{"compound": "Al1 Br3 Cu1 I1", "space_group": "P1", "method": "r²SCAN+rVV10 shifted to the HSE06 gap", "refractive index at long wavelengths": 1.91, "electronic permittivity": 3.65, "refractive index at 589 nm": 1.96, "birefringence at long wavelengths": 0.046, "birefringence at 589 nm": 0.053, "Abbe number": 29}